Simulation summary

1. cubic Cs2LiCo(CN)6 (Fm-3m): DFT (r2SCAN) mean Bader charge on cesium atoms 0.92 e, mean Bader charge on lithium atoms 0.92 e, mean Bader charge on cobalt atoms 1.00 e, mean Bader charge on carbon atoms 0.83 e, mean Bader charge on nitrogen atoms -1.46 e
2. monoclinic YNiCu11 (C2/m): DFT (r2SCAN) ε′(633 nm) -11, Im(ε) at 633 nm 16
3. tetragonal Ti2TaNi9 (P4/mmm): DFT (r2SCAN) bulk resistivity times mean free path along the axis where the product is largest 17.6 ×10⁻¹⁶ Ω m²
4. orthorhombic Ba6Si2Sb (Immm): DFT (r2SCAN) total spin magnetic moment with spin-orbit coupling 0.66 μB per formula unit
5. WFe4Al3 (P4/mmm): DFT (r2SCAN) magnetization M 0.00 μ_B/atom
6. monoclinic Mn2ZrF8 (C2/m): r2SCAN+U abs(CQ) for Zr 30.4 MHz, highest nuclear quadrupole resonance frequency of zirconium 8.99 MHz
7. tetragonal YCu2Sn2 (P4/nmm): DFT (r2SCAN) total DOS at the Fermi energy calculated with SOC 0.30 per eV per atom
8. monoclinic MgMnAs2O7 (P21/c): r2SCAN+U magnetization M 0.00 μ_B/atom